1.1 µm, 1×10¹⁵ cm⁻³ doped Ga<sub>2</sub>AsP layer; GGA-PBEsol; formation energy relative to the binaries: 8.4 meV/atom
GaP:Mg ([Mg] = 2×10¹⁶ cm⁻³, ε = +0.6%); effective-mass theory with HSE06 parameters; root-mean-square radius: 2.55 nm
(11-20) LiBaRh surface (#194), another cut; GGA-PBE; vacuum work function: 3.0 eV
defect chalcopyrite HgAl<sub>2</sub>Te<sub>4</sub>; r²SCAN+rVV10; formation energy: -0.5 eV per atom
Eu<sub>2</sub>H<sub>3</sub>Br (#164); r²SCAN; formation energy: -1.1 eV per atom
CsCuThTe<sub>3</sub> (#63); r²SCAN; volume per atom: 37 A^3/atom
Si: silicon with 2 N, 1 Si and 1 H added, in charge state +1, structure db4aa7; our DFT code (PBEsol); energy relative to the initial configuration: -1.28 eV
ilmenite NaBiO<sub>3</sub> (#148); r²SCAN+rVV10; D<sub>calc</sub>: 6.61 g cm⁻³; cohesion energy: 3.77 eV per atom [measured: density = 6.5 g/cm³ (given as relative density)]
Mg<sub>4</sub>AsCl<sub>5</sub> (#65); r²SCAN+rVV10; formation energy: -1.8 eV per atom
(001) La<sub>2</sub>Sb surface (#139); RPBE (remark: on (001), nearest to La); RPBE activation energy for NH<sub>3</sub> dissociation from the gas phase: 0.72 eV; ΔE‡(NH<sub>3</sub>* dissociation, RPBE): 1.21 eV; NH<sub>3</sub> dissociation TS energy (RPBE): 0.72 eV; RPBE dissociative adsorption energy of NH<sub>3</sub> (adjacent fragments): -0.73 eV
Ti3Pt (Pm-3n); r²SCAN+rVV10; D<sub>calc</sub>: 8.90 g cm⁻³; decomposition energy ΔE<sub>d</sub> (compound minus competing phases): -116 meV/atom; cohesion energy: 5.91 eV per atom; total DOS at the Fermi energy: 0.71 per eV per atom
Tl<sub>2</sub>Sn<sub>2</sub>S<sub>3</sub> (#15); r²SCAN+rVV10; formation energy: -0.5 eV per atom
Ir<sub>2</sub>Ga<sub>9</sub> (#7); r²SCAN; formation energy: -0.3 eV per atom
GaAs–AlAs alloy (32% AlAs) doped with Mg to 10^17.5 cm⁻³ and grown at 425 °C at anion share 0; VASP (PBEsol) (remark: in holes, at the solubility limit); log10 of the doping limit per cubic centimeter: 17.11
K<sub>2</sub>BeBr<sub>4</sub> (#11); r²SCAN; formation energy: -1.7 eV per atom
Si–S–Si dimer capped by H<sub>2</sub>N– on the left and –OH on the right under +0.5% applied strain; GGA-PBE; E<sub>strain</sub> + E<sub>steric</sub>: 0.12 eV per dimer; ionisation energy: 4.43 eV
Sr2CoTaO6 (Fm-3m, cubic); HSE06; electronic band gap at the HSE06 level: 3.97 eV
K<sub>4</sub>FeCrO<sub>8</sub> (#31); r²SCAN+U; volume per atom: 16 A^3/atom
PbZrS3 (Pnma); HSE06; theoretical band gap E<sub>g</sub>: 2.0 eV
PrPt (#63); GGA-PBEsol; formation energy: -1.0 eV per atom [measured: formation enthalpy = -206.9 kJ/mol, or -1.072 eV/atom (298 K, high temperature calorimetry)]
Sr3NTe (Pm-3m); r²SCAN+rVV10; volume per atom: 28 A^3/atom
TbNiGe<sub>3</sub> (#65); r²SCAN; formation energy: -0.6 eV per atom
Ca<sub>3</sub>PN (#62), C on the N site (CN); the study of a defect (r²SCAN+rVV10, against HSE06's band edges); defect formation energy E<sub>f</sub> (E<sub>F</sub> at midgap, most favorable chemical potentials): 1.73 eV; peak emission energy E<sub>em</sub>: 0.79 eV; defect capture barrier E<sub>b</sub> (classical): 0.40 eV
YPd<sub>2</sub>Ga<sub>3</sub> (#191); r²SCAN; theoretical band gap E<sub>g</sub>: 0.0 eV